Computed values

formula & system & functional & remark & quadrupole interaction constant C_Q of the ⁷¹Ga nucleus [MHz] \\
\hline
amorphous InGaZnO$_4$ with a low mass density of 4.75 g cm⁻³ & Ga atom (bonded to 4 O; 2.33 Å from the defect) at interstitial H (charge -1; as a hydroxyl; nearest metals Ga at 2.3 Å, In at 2.6 Å, Zn at 3.0 Å, Ga at 3.1 Å and In at 3.1 Å) & HSE06 on r2SCAN geometries & such values missed their lab check; a learned potential made the glass; metals trap two of the electrons, and in HSE06 such forms are almost never as stable as charge +1 & 7.1 \\